Formula, Case, Functional, Remark, O 1s core-level shift (CLS) from the mean O binding energy in the pristine film [eV]
amorphous InGaZnO4 (cooled at 3 K/ps), "O atom (neighbours Ga at 1.85 Å (which has 4 O), In at 2.02 Å (5 O), In at 2.13 Å (5 O)), defect-free, quenched sample 8", r²SCAN ΔSCF, not checked against measurements; a learned potential made the glass, 0.35